Computed values

Compound; Symmetry; Method; Modulus of the oxygen nuclear quadrupole coupling e²Qq/h [MHz]; Position of the highest-frequency peak in the oxygen NQR spectrum [MHz]; EFG tensor eigenvalue Vzz for S [×10²¹ V/m²]; EFG asymmetry parameter η at the S site; Modulus of the sulfur nuclear quadrupole coupling e²Qq/h [MHz]; Position of the highest-frequency peak in the sulfur NQR spectrum [MHz]
C18H28MnN6O2S2; P-1; r2SCAN+rVV10; 10.6; 2.91; 21.1; 0.10; 35.3; 17.7